crystal & space group & case & theory & remark & result \\
\hline
HfW3Se7Te & P3m1 & - & LDA & - & electronic DOS in a window of about ±0.4 eV centered on the Fermi energy 0.164 states/eV per atom \\
La2CuAuZn4SnGe & Amm2 & - & BEEF-vdW & - & electronic DOS in a window of about ±0.4 eV centered on the Fermi energy 0.427 states/eV per atom \\
Nb3V2 & Fmmm & - & GGA-PBEsol & - & electronic DOS in a window of about ±0.4 eV centered on the Fermi energy 1.500 states/eV per atom; highest zone-center phonon frequency of the computed cell 236.8 cm^-1 \\
Pt₄Te₃SSe₄ & Cm, no. 8 & - & HSE06+D3(BJ) & - & electronic DOS in a window of about ±0.4 eV centered on the Fermi energy 0.225 states/eV per atom; mixing enthalpy with respect to P2/m PtSSe and P2/m PtTeSe 14.01 meV/atom \\
Ag₅NaPo₂F₂ & I4/mmm, no. 139 & - & r²SCAN & - & electronic DOS in a window of about ±0.4 eV centered on the Fermi energy 0.119 states/eV per atom \\
ZrSnPt6 & Fm-3m & - & LDA & - & electronic DOS in a window of about ±0.4 eV centered on the Fermi energy 0.271 states/eV per atom; mixing enthalpy with respect to Pm-3m ZrPt₃ and Pm-3m SnPt₃ 32.67 meV/atom \\
Sn₇Pd₅ & I4mm, no. 107 & -3% uniaxial strain along [100] & optB88-vdW & - & electronic DOS in a window of about ±0.4 eV centered on the Fermi energy 0.384 states/eV per atom \\
SnGe & Cm, no. 8 & - & GGA-PBEsol & doubtful: it relaxed to a cell whose proportions differ from the given one's by over 8% & electronic DOS in a window of about ±0.4 eV centered on the Fermi energy 0.065 states/eV per atom \\
Mo₂Ti₃Ge₃C₈ & P3m1, no. 156 & on the lattice of Ti3Mo2Si3C8 & SCAN & - & electronic DOS in a window of about ±0.4 eV centered on the Fermi energy 0.284 states/eV per atom \\
SnNb₂ & Fmmm, no. 69 & - & AM05 & - & electronic DOS in a window of about ±0.4 eV centered on the Fermi energy 0.545 states/eV per atom \\
Sn₂CoCr₃ & P4mm, no. 99 & - & N12 & - & electronic DOS in a window of about ±0.4 eV centered on the Fermi energy 1.107 states/eV per atom; spin polarisation of the electronic states near the Fermi level 3.48 %; maximum local spin moment 2.261 μ_B \\
TlPdF3 & Pm-3m & - & r²SCAN & - & electronic DOS in a window of about ±0.4 eV centered on the Fermi energy 0.280 states/eV per atom \\
Ir₁₀ReMn & C2/m, no. 12 & - & r²SCAN & - & electronic DOS in a window of about ±0.4 eV centered on the Fermi energy 0.807 states/eV per atom; spin polarisation of the electronic states near the Fermi level 19.38 %; highest zone-center phonon frequency of the computed cell 236.7 cm^-1; maximum local spin moment 3.542 μ_B; mixing enthalpy with respect to Cmmm MnIr₅ and Cmmm ReIr₅ -6.927 meV/atom \\
SnNi₅ & Cmmm, no. 65 & - & HSE & - & electronic DOS in a window of about ±0.4 eV centered on the Fermi energy 0.304 states/eV per atom; spin polarisation of the electronic states near the Fermi level -13.39 %; maximum local spin moment 0.947 μ_B \\
CuZr₄Mg & P4/mmm, no. 123 & - & LDA (VWN) & - & electronic DOS in a window of about ±0.4 eV centered on the Fermi energy 0.879 states/eV per atom \\
Pd₂B & I4/mcm, no. 140 & - & LDA & - & electronic DOS in a window of about ±0.4 eV centered on the Fermi energy 0.381 states/eV per atom \\